First-principles data

Formula, System, Method, Remark, Result
"methylated amorphous SiO2 (a model of SiOCH), with 2.8 Si-CH3 and 1.4 OH per nm², carrying the product of O-H* + Ru(tmm)(CO)3 → O-Ru(CO)3(tmm·H)*", "reaction Ru(CO)3(tmm·H)* + H2 → Ru(CO)2(tmm·H)(H2)* + CO, at a gas pressure of 10 Pa, in a 1.45 nm² simulation cell", transition-state theory on HSE06-D3(BJ)//r2SCAN+rVV10, not checked against measurements; a lower path may exist; one patch of a glass that a learned potential made; the precursor's own reaction is doubtful; the slab may have a lower form; with estimated vibrations, "log k (base 10, k in s⁻¹) for the surface reaction from the adsorbed state at 250 °C -4.5"
(110) ZnF2, "reaction ZnH* + F* + H2(g) → ZnH2* + HF(g) at a top Zn atom (originally bonded to 5 F), 1.65 nm² surface cell", RPBE//r2SCAN+rVV10, not checked against measurements; a state may be metastable, reaction energy for uptake of the ligand 0.94 eV
bare bixbyite In2O3(111), "reaction Hf(NMe2)4 → Hf(NMe2)3* + NMe2* (dissociative adsorption), 1.78 nm² cell", r2SCAN+rVV10, "charge probably enters the slab's conduction band, so it's sensitive to the k-mesh and method", "d(Hf-O) of the new bond, product 2.03 Å; d(N-In) of the new bond, product 2.13 Å"
CHCCHCC adsorbed on the Al/Rh termination of RhAl(110), -, RPBE//rev-vdW-DF2, the same calculation in rev-vdW-DF2 missed its lab check, formation energy relative to CH4(g) and H2(g) 9.03 eV
the reaction Hf(N(CH3)2)(NH)* → Hf(N(CH3)2)* + NH* on Hf/N-terminated HfN(100), -, r2SCAN+rVV10//rev-vdW-DF2, this method puts whole depositions too far uphill; the program warned about an electronic state, "energy change of the surface reaction, each species adsorbed on its own 2.25 eV"
"SiH3 adsorbate layer on Si-terminated IrSi(011), indexed with b < a < c", surface cell area 1.57 nm², RPBE//rev-vdW-DF2, not checked against measurements; at best metastable in rev-vdW-DF2; lies above a mixture of thinner and denser layers in rev-vdW-DF2, "adlayer formation energy per adsorbate at 8.3/nm², with gaseous SiH4 and H2 as reference states -0.12 eV"
sinoite (Si2ON2), Ni in an interstitial position (Ni_{i}), DD-RSH-CAM, a lower state may be missing; this method missed its lab check on levels, FWHM at 300 K of the luminescence from electron capture by a centre of charge +2 0.65 eV
(100) HfF4, "reaction Hf(C2H5)2* + 2 F* → Hf vacancy + HfF2(C2H5)2(g) at a top Hf atom (originally bonded to 6 F), 1.52 nm² surface cell", r2SCAN+rVV10, not checked against measurements, etch product desorption energy 3.41 eV
aqueous-phase hydrolysis of the Ge-O linkage by water in the Ge(OH)3-OGeH3 cluster representing GeO2, "microsolvated by 3 additional waters, in pure water, associative channel, not the lowest located", ωB97M-V/C-PCM//B3LYP-D4, this method missed its lab check, Gibbs free energy barrier at 25 °C (largest rise from the reactants or any preceding minimum) 76.7 kJ/mol
isolated slab with 3 metal-atom layers built from bulk P42/nmc ZrO2 in the (110) orientation, "indices in the a, b, c = 3.6, 3.6, 5.2 Å setting, adsorbate-free", r2SCAN on r2SCAN+rVV10 geometries, "not checked against measurements; the film left that phase as it relaxed, and what it became depends on the search", "surface excess energy per unit area relative to the parent crystal, averaged over both sides 1.348 J/m²; energy difference E − Em (m: bulk monoclinic P21/c phase) 821.9 meV per cation; vacuum-level difference ΔE_vac between the two sides (absolute value) 0.02 eV"
ScCl2⁻ + Br dissociation channel of isolated ScCl2Br⁻, -, ωB97M-V//ωB97X-D3(BJ), not checked against measurements, dissociation energy D_0 4.77 eV
a free-standing (001) film of 10 cation layers cut from rutile (P42/mnm) TiO2, "2×2 cell, with 12 H2O taken up on each face per 84 Å² cell", r2SCAN+rVV10, not checked against measurements; some molecules are loosely bound and turn easily; sensitive to the arrangement of H, percent change in the distance between cation planes 1 and 2 with respect to the bulk (counting from the side with the higher vacuum level) 4.2 %; percent change in the distance between cation planes 2 and 3 with respect to the bulk (counting from the side with the higher vacuum level) -3.1 %; percent change in the distance between cation planes 3 and 4 with respect to the bulk (counting from the side with the higher vacuum level) 3.0 %; percent change in the distance between cation planes 4 and 5 with respect to the bulk (counting from the side with the higher vacuum level) -2.7 %; percent change in the distance between cation planes 5 and 6 with respect to the bulk (counting from the side with the higher vacuum level) 2.7 %; percent change in the distance between cation planes 6 and 7 with respect to the bulk (counting from the side with the higher vacuum level) -2.7 %